Calculated properties

* vacancy-ordered double perovskite cesium titanium(IV) chloride: GGA-PBE (remark: doubtful: it includes the strain energy of another functional's geometry) ΔHf -1.87 eV/atom [experiment: formation enthalpy = -1797 kJ/mol, or -2.069 eV/atom]
* In6As5Sb [Pm], Ge substitutional on As (Ge_As) (site 4 of 5), 1 in every 10 substituted: GGA-PBE (remark: doubtful: it includes the strain energy of another functional's geometry) ΔE_sub 1.15 eV
* rock-salt LiCl [Fm-3m], (001) surface, 7.6 Å film: PBE+D3(BJ) E_vac − E_VBM 6.94 eV
* rock-salt nickelous oxide (001), film thickness 6.3 Å: vdW-DF-cx (remark: not the ground state) electronic density of states near the Fermi level (within about 0.2 eV) 0.959 states/eV per atom, spin polarisation near the Fermi level -38.10 %, maximum spin magnetic moment on a single atom 1.262 μ_B
* MgPbSSe (11-20) [R3m], film thickness 6.1 Å: PET-OMat-S (machine-learned potential) surface energy 0.52 J m⁻²
* Hf5CP3N [Cm]: LAK (remark: doubtful: it includes the strain energy of another functional's geometry) ΔHf -1.18 eV/atom
* Mn2CoNi [P4/mmm]: MACE-MPA-0 (machine-learned potential) polycrystalline shear modulus in the Voigt-Reuss-Hill approximation 82.79 GPa, E_VRH 212.1 GPa, elastic stiffness coefficient c11 215.5 GPa, elastic stiffness coefficient c12 142.9 GPa, elastic stiffness coefficient c13 125.8 GPa, elastic stiffness coefficient c33 231.1 GPa
* Sn3Si [I-42d]: GFN1-xTB (tight binding) enthalpy of mixing ΔH_mix with respect to pure I41/amd tin and I41/amd silicon -153.6 meV per atom
* TiVCo2Si2 (100) [Pmn21], film thickness 3.6 Å: GGA-PBE work function 4.57 eV
* Ag4TiS4 [I-42m], (100) surface, 11.8 Å film: GGA-PBEsol E_vac − E_VBM 5.67 eV
* gallium monoarsenide, slab cut parallel to the (10-10) plane, with a thickness of about 10 Å: DFT-LDA electron affinity χ 4.14 eV
* Si3C5 [P3m1]: HSEsol calculated energy gap 2.06 eV
* YPdGe (110) [F-43m], film thickness 6.8 Å: r²SCAN (remark: doubtful: it includes the strain energy of another functional's geometry) surface energy 1.21 J m⁻²
* AgBiO2 [R-3m]: MACE-MPA-0 (machine-learned potential) polycrystalline shear modulus in the Voigt-Reuss-Hill approximation 16.61 GPa, E_VRH 46.47 GPa, elastic stiffness coefficient c11 103.3 GPa, elastic stiffness coefficient c12 48.05 GPa, elastic stiffness coefficient c13 60.21 GPa, elastic stiffness coefficient c33 168.1 GPa
* MgSiN2 [R-3m]: GGA-PBE (remark: doubtful: it includes the strain energy of another functional's geometry) ΔHf -0.84 eV/atom
* MgZnO2 [Cmmm], neutral O vacancy (V_O) (site 1 of 2), pure-element reservoirs, 32-atom supercell: GGA-PBE ΔEf 4.74 eV
* InGa2AlO6 [Cm], neutral O vacancy (V_O) (next to 1 Al, 2 Ga and 1 In), pure-element reservoirs, 30-atom supercell: MACE-MPA-0 (machine-learned potential) ΔEf 4.15 eV
* Sr2MnSnO6 [P-3m1]: PBEsol+U net magnetization 0.30 μB/atom
* TaNbP2 [Pc], neutral Ta antisite on the Nb site (Ta_Nb), pure-element reservoirs, 32-atom supercell: GGA-PBE (remark: doubtful: it includes the strain energy of another functional's geometry) ΔEf 0.11 eV
* Ta2W2Ge3Si5 [Pm], neutral Ta vacancy (V_Ta) (next to 3 Ge and 7 Si), pure-element reservoirs, 24-atom supercell: r²SCAN ΔEf 3.60 eV
* AlAg3 [Pm-3m]: GGA-PBEsol electronic density of states near the Fermi level (within about 0.4 eV) 0.304 states/eV per atom
* Al5P3As2 [R3m]: HSE06@PBE calculated widest gap in the density of states around EF 2.043 eV, calculated occupied-unoccupied gap 2.043 eV
* TiNiCu [I4mm], neutral Ti antisite on the Cu site (Ti_Cu), pure-element reservoirs, 27-atom supercell: GGA-PBE ΔEf 1.48 eV
* C54-titanium disilicide, neutral Si vacancy (V_Si), biaxially strained by -3% in the (010) plane, supercell of 36 atoms, silicon-rich: SevenNet-l3i5 (machine-learned potential) ΔEf 1.63 eV